compound	space group	functional	calculated energy gap [eV]	experiment
monoclinic TaTiHf2Pb2BaKS12	Pm	hybrid DFT (HSE06)	1.19	-
orthorhombic Ca5YPbCBiO	Pmmm	revTPSS	0.00	-
monoclinic GaAsO4 (gallium arsenate)	P21/c	hybrid DFT (HSE06)	3.14	-
tetragonal MgBe2S3 (magnesium beryllium sulfide)	P-4m2	hybrid DFT (HSE06)	4.02	-
BSb	F-43m	HSE06 with spin-orbit coupling	1.12	-
tetragonal Cu4MgNb2Te8 (copper magnesium niobium telluride)	I-4m2	DFT (r2SCAN)	1.00	-
cubic intermetallic IrBe4Al	F-43m	r²SCAN+rVV10	0.87	-
orthorhombic BiCoRh2O5 (bismuth cobalt rhodium oxide)	Cmcm	r²SCAN+U	0.00	-
monoclinic Ir2CoVTaMgSb3	Cm	DFT (r2SCAN)	0.65	-
tetragonal KAcS2 (potassium actinium sulfide)	P4/mmm	hybrid DFT (HSE06)	1.33	-
wurtzite BeTe	P63mc	G0W0 with spin-orbit coupling	3.14	BeTe (zinc blende, F-43m): band gap = 2.8 eV (300 K, indirect, optical reflection)
tetragonal Cu2MgTiS4 (copper magnesium titanium sulfide)	P-42m	hybrid DFT (HSE06)	2.48	-
trigonal Cu2AuVSe4 (copper gold vanadium selenide)	P-3m1	hybrid DFT (HSE06)	0.00	-
LiCu5V2S8	P-42m	hybrid DFT (HSE06)	2.00	-
monoclinic Ir4VNb2TaGe4	Pm	DFT (r2SCAN)	0.00	-
orthorhombic AlZnON	Pmc21	hybrid DFT (HSE06)	3.43	-
orthorhombic Pa3C (protactinium carbide)	Immm	rev-vdW-DF2	0.00	-
hexagonal intermetallic NaCd12In	P-6	DFT (r2SCAN)	0.00	-
monoclinic GeSi2O6	C2	evGW0	8.38	-
orthorhombic SrCoRhO4 (strontium cobalt rhodium oxide)	Pnma	hybrid DFT (HSE06)	2.62	-
tetragonal InCdHgAgS4	I-4	hybrid DFT (HSE06)	1.30	-
monoclinic TiMoC2 (titanium molybdenum carbide)	C2/m	DFT (r2SCAN)	0.00	-
tetragonal ZnFeO2 (zinc iron oxide)	P-4m2	PBE0	1.58	-
orthorhombic FeP4 (iron tetraphosphide)	C2221	hybrid DFT (HSE06)	1.85	FeP4 (monoclinic, P21/c): band gap = 0.32 eV (300 K, thermal gap, twice the resistivity activation energy, resistivity vs temperature)
Mg8Cd2SeS9	P3m1	hybrid DFT (HSE06)	2.46	-
tetragonal KSrP (potassium strontium phosphide)	P4/nmm	DD-RSH-CAM with spin-orbit coupling	2.27	-
orthorhombic YHf3N5 (yttrium hafnium nitride)	Cmcm	hybrid DFT (HSE06)	1.12	-
rhombohedral IrAlSi6 (iridium aluminum silicide)	R-3m	hybrid DFT (HSE06)	0.00	-
rhombohedral Cs4ZnSb2 (cesium zinc antimonide)	R-3m	an optimally tuned hybrid with spin-orbit coupling	2.02	-
zircon-type ZrSiO4	-	DD-RSH-CAM with spin-orbit coupling	8.04	band gap = 6.5 eV (body-centred tetragonal, approximate)
rhombohedral PbGeTeSe	R3m	hybrid DFT (HSE06)	0.99	-
BaXeF8	P422	hybrid DFT (HSE06)	4.48	-